First-principles data

K$_3$FeP$_2$O$_8$ [No. 164]; r2SCAN+U; V$_{zz}$ at the Fe nucleus: 1.91 ×10²¹ V/m²; EFG asymmetry parameter η at the Fe site: 0.01; V$_{zz}$ at the P nucleus: -3.13 ×10²¹ V/m²; EFG asymmetry parameter η at the P site: 0.01
MoZnLa$_2$O$_6$ [No. 2]; r2SCAN+U; cell volume per atom: 12.8 A^3/atom
Ba2Pd4AgSn3 [P-4m2]; r2SCAN; n(Ba 5p) per atom summed over filled states: 6.0; mean energy of the filled barium 5p states measured from the Fermi level: -13.50 eV; n(Pd 4d) per atom summed over filled states: 9.4; mean energy of the filled palladium 4d states measured from the Fermi level: -2.94 eV; n(Ag 4d) per atom summed over filled states: 9.9; mean energy of the filled silver 4d states measured from the Fermi level: -4.58 eV
NiCoP$_4$O$_{12}$ (nickel cobalt cyclotetraphosphate) [No. 15]; HSE06; computed band gap: 5.05 eV
InZr$_2$Sc$_3$ [No. 26]; r2SCAN; V$_{zz}$ at the In nucleus: 12.2 ×10²¹ V/m²; EFG asymmetry parameter η at the In site: 0.33; magnitude of C$_Q$(In): 227 MHz; highest In NQR frequency: 37.5 MHz
Al$_7$AgBa$_2$ [No. 115]; r2SCAN; mean Bader charge on barium atoms: 1.15 e; mean Bader charge on silver atoms: -1.11 e; mean Bader charge on aluminum atoms: -0.17 e
Ca4RhAg [P4/mmm]; r2SCAN; Ca 3d PDOS at E$_F$ (states/eV/Ca atom): 0.27; Rh 4d PDOS at E$_F$ (states/eV/Rh atom): 0.14; Ag 4d PDOS at E$_F$ (states/eV/Ag atom): 0.010
VAlY$_3$S$_7$ [No. 173]; r2SCAN; shear modulus μ: 40.3 GPa; Young's modulus E: 100 GPa; Poisson coefficient: 0.24; ρ$_{calc}$: 3.82 g/cm³; inverse volume compressibility: 65.5 GPa; universal anisotropic index: 0.08
Ru5GaGe4 [P4/mmm]; r2SCAN; 400–700 nm absorption cross section per volume of a sphere in water in the small-particle limit: 12 μm²/μm³; 700–1350 nm absorption cross section per volume of a sphere in water in the small-particle limit: 8.8 μm²/μm³
Fe$_2$K$_3$Se$_4$ [No. 62]; r2SCAN+rVV10; Bader volume averaged over K sites: 21.5 Å³; Bader volume averaged over Fe sites: 13.3 Å³; Bader volume averaged over Se sites: 38.9 Å³
CaCd2TeO6 [P21/c]; r2SCAN; Bader volume averaged over Ca sites: 11.3 Å³; Bader volume averaged over Cd sites: 14.7 Å³; Bader volume averaged over Te sites: 8.4 Å³; Bader volume averaged over O sites: 13.1 Å³
RuCoFeV [No. 47]; r2SCAN; 400–700 nm absorption cross section per volume of a sphere in water in the small-particle limit: 8.5 μm²/μm³; 700–1350 nm absorption cross section per volume of a sphere in water in the small-particle limit: 3.5 μm²/μm³